Simulation summary

Q: What does LDA give for NbRe3S4Se4 (Pm)?
A: The electronic density of states near the Fermi level (within about 0.4 eV) is 0.204 states/eV per atom.

Q: What does LAK give for Ta2Cr3NbC6 (Pmmm, No. 47) (+0.75% uniaxial strain parallel to [010])?
A: The electronic density of states near the Fermi level (within about 0.4 eV) is 0.229 states/eV per atom, the spin polarization near the Fermi level is 28.58 % and the maximum atom-resolved spin moment is 2.598 μB.

Task: estimate the BLYP result for RuIrO4 (P-421m) (-3% biaxial strain in the (110) plane).
Answer: electronic density of states near the Fermi level (within about 0.4 eV) 0.467 states/eV per atom

Task: estimate the LDA result for HFeS2 (P-1, No. 2) (pressure: 6 GPa).
Answer: electronic density of states near the Fermi level (within about 0.4 eV) 0.417 states/eV per atom